Computed values

r2SCAN meta-GGA gives CuNb₅Sn₃ (P6₃/mcm, hexagonal) a minimum Nb–Cu interatomic distance of 2.60 Å, a Nb–Nb nearest-neighbor distance of 2.79 Å and a minimum Nb–Sn interatomic distance of 2.83 Å. r²SCAN+rVV10 predicts that C₂₃H₁₄Br₂O (P1̄, triclinic) has a minimum C–H interatomic distance of 1.08 Å, a minimum C–O interatomic distance of 1.22 Å, a C–C nearest-neighbor distance of 1.37 Å and a minimum C–Br interatomic distance of 1.90 Å. r²SCAN+U+rVV10 predicts that I₆UV (C2/m, monoclinic) has a minimum V–I interatomic distance of 2.87 Å and a minimum U–I interatomic distance of 3.00 Å. r²SCAN+U+rVV10 predicts that Br₂V (P3̄m1, trigonal) has a minimum V–Br interatomic distance of 2.65 Å.